DFT results

Compound & Symmetry & Functional & Remark & DFT-RPBE adsorption energy of atomic oxygen minus that of CO [eV] \\
\hline
Li$_7$Cd$_2$ & P$\bar{3}$m1 & RPBE & −1.48 eV and −1.90 eV on other faces & -1.70 \\
Mg$_2$Rh$_3$Zn & Cmmm & RPBE & +1.85 eV and +2.05 eV on other faces & 2.104 \\